Simulation summary

rev-vdW-DF2 run on the reaction MoCl5* → MoCl4* + Cl* on Mo(110) precovered with 5.3 Cl per nm², 1.12 nm² cell (remark: this method missed its lab check on clean surfaces' barriers; the layer rearranges into a higher form than its reference, and a lower one may exist; the barrier may be too low, as DFT didn't follow the whole path; the clean surface's value is doubtful) finished: difference in gas-referenced transition-state energy between the covered and clean surfaces (covered − clean) = 2.00 eV
optB88-vdW//rev-vdW-DF2 run on reaction HCOOH* → HCO* + OH* on Ru(0001) precovered with 1.9 (EtCp) per nm², cell cross-section 1.59 nm^2 (remark: the same calculation in rev-vdW-DF2 missed its lab check on clean surfaces' barriers; the clean surface's cell may differ in width) finished: difference in gas-referenced transition-state energy between the covered and clean surfaces (covered − clean) = -0.01 eV